r2SCAN+rVV10 run on NiMnTi2Si2 in P2_1/m finished: highest magnetic moment on any atom = 2.76 μ_B, net magnetization = 0.00 T, absolute value of the spin polarization at E_F = 0.00 %, min(E_non-FM) − E_FM = -57 meV per magnetic atom
r2SCAN+U+rVV10 run on ferric oxyhydroxide in Pmc2_1 finished: highest magnetic moment on any atom = 3.78 μ_B, net magnetization = 0.00 T, min(E_non-FM) − E_FM = -281.2 meV per magnetic atom [expt.: FeO(OH) (α (goethite), Pnma): ordered moment 4 μB (for Fe); FeO(OH) (α, goethite, Pnma): saturation magnetisation 0.0025 T (298 K, approximate, weak ferromagnetism of antiferromagnet)]
r2SCAN+rVV10 run on Ti2AuZnSb3 in P63mc finished: highest magnetic moment on any atom = 0.79 μ_B, net magnetization = 0.00 T, absolute value of the spin polarization at E_F = 0.00 %
r2SCAN meta-GGA run on Mn2FeO3 in Ibam finished: highest magnetic moment on any atom = 3.91 μ_B, net magnetization = 0.00 T, min(E_non-FM) − E_FM = -176 meV per magnetic atom
r2SCAN meta-GGA run on Al2CoFe in P4/mmm finished: highest magnetic moment on any atom = 2.09 μ_B, net magnetization = 0.00 T, absolute value of the spin polarization at E_F = 0.00 %, min(E_non-FM) − E_FM = -16 meV per magnetic atom
r2SCAN+rVV10 run on Ta3CoLi2S7 in Pm finished: highest magnetic moment on any atom = 2.00 μ_B, net magnetization = 0.00 T, absolute value of the spin polarization at E_F = 0.00 %, min(E_non-FM) − E_FM = -155 meV per magnetic atom
r2SCAN meta-GGA run on Sn4Pd4VHf3 in P-43m finished: highest magnetic moment on any atom = 1.92 μ_B, net magnetization = 0.05 T, absolute value of the spin polarization at E_F = 66 %, min(E_non-FM) − E_FM = 8 meV per magnetic atom
r2SCAN meta-GGA run on GaCr2Ge in Cmmm finished: highest magnetic moment on any atom = 3.38 μ_B, net magnetization = 0.04 T, absolute value of the spin polarization at E_F = 29 %
r2SCAN+rVV10 run on VCr2CoAs3 in P21/m finished: highest magnetic moment on any atom = 2.97 μ_B, net magnetization = 0.00 T, absolute value of the spin polarization at E_F = 0.00 %, min(E_non-FM) − E_FM = -53 meV per magnetic atom
r2SCAN meta-GGA run on Co9Si4B2 in I-42m finished: highest magnetic moment on any atom = 0.85 μ_B, net magnetization = 0.50 T, absolute value of the spin polarization at E_F = 17 %, min(E_non-FM) − E_FM = 44 meV per magnetic atom
r2SCAN+U run on lithium nickel oxide in I4_1/a finished: highest magnetic moment on any atom = 0.99 μ_B, net magnetization = 0.00 T, min(E_non-FM) − E_FM = -3 meV per magnetic atom
r2SCAN+U run on OsNiNaO4 in Pmc2_1 finished: highest magnetic moment on any atom = 1.62 μ_B, net magnetization = 0.09 T, absolute value of the spin polarization at E_F = 53 %, min(E_non-FM) − E_FM = -100.5 meV per magnetic atom
r2SCAN meta-GGA run on Ga2RhV in P4/mmm finished: highest magnetic moment on any atom = 2.00 μ_B, min(E_non-FM) − E_FM = -267 meV per magnetic atom
r2SCAN meta-GGA run on Ti2KF7 in I4/mmm finished: highest magnetic moment on any atom = 0.64 μ_B, net magnetization = 0.00 T, min(E_non-FM) − E_FM = -22 meV per magnetic atom
r2SCAN meta-GGA run on EuPtTiTe5 in P-1 (remark: the magnetic order is undecided) finished: highest magnetic moment on any atom = 6.85 μ_B, net magnetization = 0.32 T, min(E_non-FM) − E_FM = 1 meV per magnetic atom
r2SCAN+rVV10 run on GaNbTe3 in P4/nmm (remark: the magnetic order is undecided) finished: highest magnetic moment on any atom = 0.37 μ_B, net magnetization = 0.04 T, absolute value of the spin polarization at E_F = 21 %, min(E_non-FM) − E_FM = 0.0 meV per magnetic atom